AlLaNi4 (Cmmm)
functional: r²SCAN
average volume per atom: 14.6 Å^3/atom